First-principles data

With rev-vdW-DF2, we obtain for Al_5 on clean monoclinic HfO2(-111) (unreacted with the surface) (remark: the same calculation in r2SCAN+rVV10 missed its lab check; the flat form isn't level) an energy of the heaped or upright form less the flat-lying form of -0.24 eV. Calculations on LiCu2Ge (Fm-3m) with r2SCAN + spin-orbit coupling (remark: not checked against measurements) yield a ρ₀λ figure of merit in the constant-mean-free-path approximation of 9.33 ×10⁻¹⁶ Ω m². With rev-vdW-DF2, we obtain for SiH4* → SiH3* + H* on Mo(110) precovered with 3.6 Br/nm² (1.12 nm² cell) (remark: this method missed its lab check on clean surfaces' barriers; the clean surface's value is doubtful) a transition-state destabilization relative to the clean surface, both energies referenced to the gas (positive = less stable) of 0.31 eV. With CCSD(T)//ωB97X-D3(BJ), we obtain for the gas-phase dissociative electron attachment e⁻ + HfH(vinyl)3 → Hf(vinyl)3 + H⁻ (remark: not checked against measurements) a thermochemical reaction threshold ΔE(0 K) of 2.62 eV.